Computed values

DD-RSH-CAM run on triclinic LiMnPO5 in P-1, triclinic, V_Mn× (site 2 of 2), 32-atom simulation cell (remark: doubtful: a reported test of magnetic order or of stability may not show what is said of it) finished: net μ_spin per cell = 1 μB
HSE06 run on gamma′-Ni3Al in Pm-3m, cubic, (311) surface, film 6.4 angstroms in thickness (remark: doubtful) finished: work function Φ = 4.29 eV